First-principles data

Within r²SCAN, Au3K3Sb2 in R-3m (temperature: 600, doping: 19) is found to have a conductivity mass with 10¹⁹ electrons per cm³ at 600 K of 0.25 mₑ, a complexity factor with 10¹⁹ electrons per cm³ at 600 K of 2.6, a peak power factor with electrons at 600 K for 10 fs along the best axis of 27.9 μW/(cm K²), a conductivity mass with 10¹⁹ holes per cm³ at 600 K of 0.61 mₑ, a complexity factor with 10¹⁹ holes per cm³ at 600 K of 1.4 and a peak power factor with holes at 600 K for 10 fs along the best axis of 67.2 μW/(cm K²).